Calculated properties

Task: estimate the rev-vdW-DF2 result for 1T-titanium diselenide.
Answer: electronic density of states near the Fermi level (within about 0.4 eV) 0.372 states/eV per atom

Q: What does r2SCAN+rVV10 give for a neutral Ga-on-Sb antisite (site 4 of 5) in In4Ga2AsSb5 [P3m1] (36-atom cell, from the pure elements) (remark: doubtful)?
A: The ΔEf is 1.2 eV.

Task: estimate the PET-OMat-S (machine-learned potential) result for Ru substituting for Ti in ZrTiSe4 [P2/m] (1 in 4) (remark: doubtful: it includes the strain energy of another functional's geometry).
Answer: substitutional energy 2.8 eV

Task: estimate the N12-SX result for InGa3Al2P6(100) [C2] (film 17.6 angstroms in thickness).
Answer: VBM depth below vacuum 5.8 eV

Q: What does DFT (PBEsol) give for WPt2Ge3(010) [Pmc21] (film 9.3 angstroms in thickness)?
A: The WF is 4.7 eV.

Q: What does r2SCAN+rVV10 give for a neutral tellurium-site vacancy (V_Te) (next to 4 Tl and 2 Zr) in Tl4ZrTe4 [C2/m] (relative to the pure elements, supercell of 27 atoms)?
A: The ΔEf is 2.4 eV.

Task: estimate the PET-OMAD-S (machine-learned potential) result for neutral interstitial hydrogen (H_i) in dihafnium nitride (Hf2N) [Pnnm] (N-rich case, periodic cell with 24 atoms).
Answer: ΔEf -0.4 eV

Task: estimate the HISS+SOC result for a 2D sheet of Ta2ReS5Se [Cm] (number of layers: 1).
Answer: electronic density of states near the Fermi level (within about 0.2 eV) 0.324 states/eV per atom

Q: What does HSE06 hybrid DFT give for Cs2Cd2SPo2(010) [C2/m] (film 7.1 angstroms in thickness)?
A: The surface energy γ is 0.2 J m-2.

Task: estimate the HSE06 hybrid DFT result for MoIr2Al(110) [P4/mmm] (film 6.0 angstroms in thickness).
Answer: WF 4.8 eV

Task: estimate the r2SCAN meta-GGA result for MgLa2NbO6(11-20) [R-3] (film 5.7 angstroms in thickness).
Answer: electron affinity (EA) 2.9 eV

Task: estimate the HSE03 result for magnesium oxide (MgO) [P63mc].
Answer: computed bandgap 5.0 eV
In experiments on MgO (Fm-3m), the band gap is 7.6 eV.

Task: estimate the r2SCAN meta-GGA result for TiV2Ir(110) [Ama2] (film 3.9 angstroms in thickness).
Answer: surface energy γ 2.6 J m-2

Q: What does HSE06 hybrid DFT give for SnPb5S3Te3 [Cm]?
A: The median ħω of optical transitions is 2.920 eV.

Task: estimate the r2SCAN meta-GGA result for neutral magnesium on the indium site (Mg_In) in MgInCl3 [Pm-3m] (relative to the pure elements, supercell of 40 atoms) (remark: doubtful: the cell's symmetry or starting geometry may have kept it from a lower structure).
Answer: ΔEf 0.9 eV

Q: What does HSE06 hybrid DFT give for Fe2CoPtNi2 [P4mm]?
A: The magnetization M is 1.7 Bohr magnetons per atom.